DFT results

compound  symmetry  case  method  net magnetization [μ_B/atom]
(100) PdCo2Ge2 surface  P4/mbm  13.6 Å thick film  DFT (LDA)  0.11
BaTiNiAs2  -  (100)-cut slab, roughly 12 angstroms thick  DFT-PBEsol  0.06
BaNiO2  -  (100) film, about 14 Å thick, with S for the outermost O  DFT (r2SCAN)  0.03
FePt3Cu2  Cmmm  (010) surface, 5.8 Å film  DFT-PBEsol  0.72
MnFe2Co3  Cmmm  (010) surface, 4.0 Å film  SOGGA  2.30
(101) copper sulphate surface  P-42c  7.9 Å thick film  hybrid DFT (HSE06)  0.17
(001) tetragonal gadolinium orthoniobate surface  -  11.0 Å thick film  DFT-PBEsol  1.17
NdTeCl  P4/nmm  -  hybrid DFT (HSE06)  1.00
(100) Np2Rh2In surface  P4/mbm  11.2 Å thick film  DFT (LDA)  1.36
FeCoPt2  I4/mmm  (100) surface, 9.4 Å film  DFT-PBEsol  1.43
Fe2Co3Pt4  C2/m  -  DFT (LDA)  1.33
(001) CrGe2 surface  Pnma  8.2 Å thick film  hybrid DFT (HSE06)  0.91